When the 180° domain wall parallel to (11-20) in Al0.667Lu0.333N (wurtzite, P6_3mc) (the armchair inversion boundary, one random arrangement of 240 sites) is calculated with r2SCAN+rVV10, the mean Al bond length inside a domain is 1.924 angstrom, the mean Lu bond length inside a domain is 2.176 angstrom, the Al mean bond length (domain wall) is 1.918 angstrom and the Lu mean bond length (domain wall) is 2.202 angstrom.